When ordered Sn0.75Ge0.25SeS (P1) is calculated with r2SCAN+D3(BJ), the mean separation ⟨d⟩ between tin and its 4 closest neighbors is 2.491 Å.
We ran HISS on PtBi2Se(11-20) surface (R-3m) (5.9 Å slab) and found that its calculated E_g is 0.00 eV.
When a substitutional Sb impurity at the Ge site (site 5 of 5) in ordered Sn0.3125Ge0.3125Si0.375 (P3m1) (site fraction 1/15) is calculated with PBEsol (remark: doubtful: the moment doesn't fit the electron count, so bands are partly filled on this k-mesh), the total spin magnetic moment of the cell is 0.587 μB and the maximum site-projected spin moment is 0.026 μB.
We ran PET-MAD-S 1.6 (machine-learned potential) on MgCuP(001) surface (P4/nmm) (12.2 Å slab) and found that its surface energy per unit area is 0.89 J m⁻².
We ran r2SCAN on O substituting for N (next to 4 Ti and 2 Zr) in ZrTi3N4 (I4/mmm) (1 in 16) and found that its electronic density of states near the Fermi level (within about 0.4 eV) is 0.433 states/eV per atom.
We ran r2SCAN on Zn3PbSe4 (Pm-3m) (remark: doubtful: the cell and its end members may not have kept one structure) and found that its enthalpy of mixing ΔH_mix from the Fm-3m end members PbSe and ZnSe is 143.1 meV atom⁻¹.
When the (100) surface of LaAuZn2Ge (I4mm) (8.5 Å film) is calculated with r2SCAN, the surface energy per unit area is 1.16 J m⁻².
When ordered Mg0.25Cd0.75Te0.125S0.125Se0.75 (P1) is calculated with AM05, the hole effective mass (harmonic mean over directions) is 0.341 m₀.
We ran GW (G0W0 from r2SCAN) on ordered Ag2Si0.5Ge0.5SeTe2 (Cm) and found that its calculated E_g is 0.76 eV.
When NaCl-type ScSe is calculated with PBEsol+SOC, the electronic density of states near the Fermi level (within about 0.4 eV) is 0.640 states/eV per atom.
We ran PBEsol on AgCuTeO (P4/nmm) and found that its formation energy from the elements is -0.21 eV/atom.
When MgCu2GeO4 (I-4) is calculated with SevenNet-0 (machine-learned potential), the formation energy from the elements is -1.36 eV/atom.
We ran LDA on Ba3AsPO2Se6 (P3m1) (remark: doubtful: it includes the strain energy of another functional's geometry) and found that its enthalpy of mixing ΔH_mix from the P-3m1 end members Ba3P2O2Se6 and Ba3As2O2Se6 is 1.758 meV atom⁻¹.
We ran PBEsol on a neutral H interstitial in GaGeSb (R-3m) (24-atom cell, from the pure elements) and found that its defect formation energy is 0.92 eV.
When a substitutional N impurity at the C site in Mn2ZnC (R-3m) (site fraction 1/7) is calculated with PBEsol (remark: doubtful), the total spin magnetic moment of the cell is 26.78 μB.
We ran MGGAC on ScSnTe(101) surface (P4/nmm) (11.1 Å slab) and found that its work function Φ is 4.96 eV.
We ran PBEsol on the (10-10) surface of Sc6FeSe2 (P-62m) (12.7 Å film) and found that its electronic density of states near the Fermi level (within about 0.2 eV) is 1.007 states/eV per atom.
We ran SOGGA on WIr3(111) surface (Pm-3m) (6.7 Å slab) and found that its electronic density of states near the Fermi level (within about 0.2 eV) is 0.672 states/eV per atom.
When Rb3AuI2(100) surface (I4/mmm) (5.1 Å slab) is calculated with WC, the ionization potential (IP) is 4.86 eV.
We ran PBEsol on CrSi2-type TaGe2 and found that its electronic density of states near the Fermi level (within about 0.4 eV) is 0.321 states/eV per atom.
We ran optB88-vdW on Li substituting for Au in Y5Au2Sb (I4/mcm) (1 in 8) and found that its electronic density of states near the Fermi level (within about 0.4 eV) is 0.962 states/eV per atom.
We ran PBEsol on CsCl-type ThSe(110) surface (10.2 Å slab) and found that its calculated E_g is 0.00 eV. In experiments on bulk ThSe (Fm-3m), the band gap is 0 eV (a metal, no gap).
We ran r2SCAN on Ti3MoC4(11-20) surface (R-3m) (6.1 Å slab) and found that its average nearest-neighbor distance ⟨d_NN⟩ is 2.023 Å, its geometric slab thickness excluding atomic radii is 4.608 Å and its minimum atomic pair distance r_min is 1.978 Å.
We ran HSE06 on a substitutional Ba impurity at the Ca site in CaCu3S3 (R-3) (site fraction 1/8) and found that its energy of substitution is 0.43 eV.